With r2SCAN+rVV10//rev-vdW-DF2, we obtain for the reaction Si(CH3)(OC(CH3)(CHC(CH3)(O)))* → acac* + SiCH3* on Ni(111) (acac: acetylacetonate) (remark: not checked against measurements) a surface reaction energy ΔE, each adsorbate in its own cell of 0.22 eV.

With optB88-vdW on rev-vdW-DF2 geometries, we obtain for an ordered monolayer of the carboxylic acid C11H5F17O2 (R-COOH → RCOO* + H*, R = 1H,1H,2H,2H-perfluorodecyl, H* on a surface anion) on clean Cu2O(111) (grafting density 1.61 molecules/nm², 1 per simulation cell) (remark: not checked against measurements; a non-stoichiometric surface may be more stable; protons moved, so the layer isn't quite the equation's product; includes a rearrangement of the surface; the reference surface relaxed to a lower form) an energy of reaction per attached molecule starting from the unfunctionalised substrate and the gas (negative if downhill) of -2.61 eV.